Compound & Symmetry & Case & Method & Remark & Result \\
\hline
bare Si(100) in the p(2×2) buckled-dimer reconstruction & - & N atom (bonded to 2 C and Zr, and to Si of the surface; one of 2 alike) of intact adsorbed ZrCp(NMe2)3, adsorbed at an areal density of 0.85/nm² & r2SCAN ΔSCF on r2SCAN+rVV10 geometries & not checked against measurements; partly dissociated, with a bond stretched by over 18% & nitrogen 1s binding energy minus that of nitrogen bonded to 2 carbon atoms and one zirconium atom in gaseous ZrCp(NMe2)3 1.47 eV; initial-state part of the N 1s shift (relative to N bonded to 2 C and Zr in gaseous ZrCp(NMe2)3) 3.10 eV; final-state (screening) part of the N 1s shift (relative to N bonded to 2 C and Zr in gaseous ZrCp(NMe2)3) -1.63 eV \\
bare RuAl(110) & - & N atom (bonded to H and 2 C, and to Ru of the surface) of intact adsorbed HNMe2, coverage 1.00 per nm² & PBEsol ΔSCF on r2SCAN+rVV10 geometries & not checked against measurements & core-level N 1s binding-energy shift (relative to N bonded to H and 2 C in gaseous HNMe2, after adding the adsorbate-free surface's work function) -0.03 eV \\
aluminum nitride & - & O incorporated on the N sublattice, charge +1, atom: N with 4 Al at 1.87 to 1.91 Å, 3.1 Å from the defect & PBEsol ΔSCF on r2SCAN geometries & such values missed their lab check & N 1s binding energy shift with respect to the pristine bulk 0.59 eV \\
amorphous InGaZnO4 with a surface OH density of 6.9 nm⁻² & - & N atom (bonded to 2 C and Hf) of intact adsorbed Hf(NMe2)4, adsorbed at an areal density of 0.86/nm² & HSE06 ΔSCF on r2SCAN+rVV10 geometries & not checked against measurements; one small patch, and a learned potential made the glass; the surface is metastable, as it has a lower form & core-level shift (CLS) of N 1s referenced to the N atom with 2 C and one Hf as nearest neighbors in an isolated Hf(NMe2)4 molecule -0.61 eV \\
pristine Ir(111) & - & N atom (bonded to N, and to Ir of the surface) of intact adsorbed N2, adsorbed at an areal density of 0.98/nm² & PBEsol ΔSCF on r2SCAN+rVV10 geometries & not checked against measurements & N 1s BE shift vs. N bound to N in N2(g), with the adsorbate-free surface's work function added -3.63 eV \\
low quartz (silica) & - & N–S complex (N_{O}–S_{O}), charge +1, atom: N with 1 S at 1.74 Å and 2 Si at 1.76 to 1.77 Å, part of the defect & PBEsol ΔSCF on r2SCAN geometries & such values missed their lab check; less sure, as charge may have moved towards the hole & ΔE_B(N 1s) relative to N_O (q = -1) 5.63 eV \\
fluorine-terminated alpha-Al2O3(0001) with 15.3 bridging fluorine atoms per square nanometer & - & N atom (in NH; bonded to H, and to F and 2 Al of the surface) of reacted NH (turned into FHN (with F from the slab, on Al)), adsorbed at an areal density of 0.73/nm² & HSE06 ΔSCF on r2SCAN+rVV10 geometries & not checked against measurements; other products may be lower & N 1s BE shift from N with 3 bonded H neighbors in NH3 vapor 1.48 eV \\
β-Si3N4 & P63/m & As on Si's site, charge -1, atom: N with 2 Si at 1.62 Å, 1.8 Å from the defect & r2SCAN ΔSCF & such values missed their lab check & N 1s XPS chemical shift vs. the equivalent site in the defect-free crystal -3.08 eV; N 1s core-level binding energy shift relative to the average over N sites in the perfect crystal -3.38 eV; initial-state N 1s binding-energy shift with respect to the corresponding site in the pristine crystal -2.91 eV; final-state term of the N 1s CLS (referenced to the equivalent site in the defect-free bulk) -0.17 eV \\
bare Ge(100) in the p(2×2) buckled-dimer reconstruction & - & N atom (in F2N; bonded to 2 F, and to Ge of the surface) of reacted NF3 (split into F2N (on Ge) and F (on Ge)), adsorbed at an areal density of 0.78/nm² & HSE06 ΔSCF on r2SCAN+rVV10 geometries & not checked against measurements; other products may be lower; less sure, as electrons probably drifted into a level that the hole pulls down & N 1s BE shift from N with 3 bonded F neighbors in NF3 vapor -8.07 eV \\
pristine Ru(0001) & - & N atom (bonded to H, C and N, and to Ru of the surface) of intact adsorbed 1,2,4-triazole, adsorbed at an areal density of 0.99/nm² & PBEsol ΔSCF on r2SCAN+rVV10 geometries & not checked against measurements & core-level N 1s binding-energy shift (relative to N bonded to H, C and N in gaseous triazole, after adding the adsorbate-free surface's work function) -1.81 eV \\
bare Mo(110) & - & N atom (in C8H24N4Ta; bonded to 2 C and Ta) of the adsorbed product of the step Ta(NMe2)5 → Ta(NMe2)4* + NMe2*, coverage 0.89 per nm² & r2SCAN ΔSCF on r2SCAN+rVV10 geometries & not checked against measurements; the product may have lower forms; the hole is probably overscreened in this small cell; a charge-transfer final state, so the main line may lie higher & N 1s binding energy shift relative to the average over inequivalent N atoms bonded to 2 C and Ta in gas-phase Ta(NMe2)5, with the work function of the adsorbate-free surface added 0.40 eV; final-state (screening) part of the N 1s shift (relative to N bonded to 2 C and Ta in gaseous Ta(NMe2)5, the mean over its unlike such atoms, after adding the adsorbate-free surface's work function) -1.66 eV \\
nitrided SiO2/Si(001) & - & N atom (bonded to 2 Si at 1.62 to 1.63 Å with an angle of 130°; 0.0 Å from the defect's centre; 1.8 Å into the amorphous SiO2 from the interface) at an N dangling bond (backed by two Si) (charge -1; 1.8 Å into the amorphous SiO2 from the interface) in a stack & HSE06 ΔSCF & atoms' shifts narrowly missed their lab check; one small model of the interface & E_B(N 1s, with defect) − E_B(N 1s, same atom without defect) -3.43 eV \\
(-111)-oriented monoclinic ZrO2 after surface hydroxylation (4.5 × 10¹⁴ OH/cm² in bridging sites) & - & N atom (in C6H18N3O3Zr; bonded to 2 C and Zr) of the adsorbed product of the step O-Zr(NMe2)3* + O3 → O-Zr(NMe2)2(NMeCH2-OOOH)* (earlier: Zr(NMe2)4 binds at O-H and loses NMe2 as HNMe2), adsorbed at an areal density of 0.75/nm² & PBEsol ΔSCF on r2SCAN+rVV10 geometries & not checked against measurements; the product may have lower forms & N 1s CLS (reference: N coordinated to 2 C and 1 Zr in a free Zr(NMe2)4 molecule) -0.47 eV \\
bare (-111) surface of monoclinic HfO2 & - & N atom (in C2H6N; bonded to 2 C, and to 2 Hf of the surface) of the adsorbed product of the step SiMe3(NMe2) → SiMe3* + NMe2*, adsorbed at an areal density of 0.76/nm² & PBEsol ΔSCF on r2SCAN+rVV10 geometries & not checked against measurements; the product may have lower forms & N 1s binding energy shift vs. N bound to 2 C and Si in gas-phase DMATMS -0.82 eV \\
gallium nitride & - & W interstitial, charge +4, atom: N with 1 W at 1.78 Å and 3 Ga at 2.02 to 2.18 Å, 1.8 Å from the defect & r2SCAN ΔSCF & such values missed their lab check & N 1s binding energy shift with respect to the pristine bulk 2.70 eV; initial-state contribution to the N 1s core-level shift relative to the perfect crystal 2.95 eV; final-state term of the N 1s CLS (referenced to the defect-free bulk) -0.25 eV \\
cuprous oxide & Pn-3m & N–H complex (N_{O}–H_{i}), charge 0, atom: N with 1 H at 1.05 Å and 4 Cu at 1.84 to 1.92 Å, part of the defect & HSE06 ΔSCF on r2SCAN geometries & such values missed their lab check & ΔE_B(N 1s) relative to N_O (q = -1) 2.29 eV \\